Simulation summary

At the LAK on r²SCAN geometries level, an O atom (bonded to 2 Ga and 1 Zn; 3.45 Å from the defect) at interstitial H (charge -1; as H on metal; nearest metals Zn at 1.6 Å, Ga at 1.9 Å, Zn at 2.7 Å, Zn at 3.0 Å and Zn at 3.6 Å) in am-InGaZnO4 (remark: such values missed their lab check; a learned potential made the glass; usually not the lowest form at this charge) shows a ¹⁷O quadrupole coupling constant (C_Q) of 3.45 MHz. According to HSE06 on r²SCAN geometries, an O atom (bonded to 1 In and 3 Zn at 1.92 to 2.29 Å) (the higher in coupling of 2 such) in amorphous oxide with a metal composition of In:Ga:Zn = 1:1:2 (defect-free, quenched sample 6) (remark: such values missed their lab check; a learned potential made the glass) has a ¹⁷O quadrupole coupling constant (C_Q) of 3.41 MHz. According to r²SCAN with semicore states, an O atom (bonded to 2 In and 2 Zn at 1.90 to 2.22 Å) in non-crystalline In-Zn oxide of metal composition In:Zn = 1:3 (defect-free, quenched sample 1) (remark: such values missed their lab check; a learned potential made the glass) has a ¹⁷O quadrupole coupling constant (C_Q) of 1.22 MHz. At the HSE06 on r²SCAN geometries level, an O atom (bonded to 1 In and 2 Ga; 2.96 Å from the defect) at interstitial H (charge -1; as H on metal; nearest metals Ga at 1.6 Å, In at 2.5 Å, Ga at 3.0 Å, Ga at 3.2 Å and Ga at 3.5 Å) in non-crystalline In-Ga oxide of metal composition In:Ga = 1:5 (remark: such values missed their lab check; a learned potential made the glass; usually not the lowest form at this charge) shows a ¹⁷O quadrupole coupling constant (C_Q) of 4.91 MHz.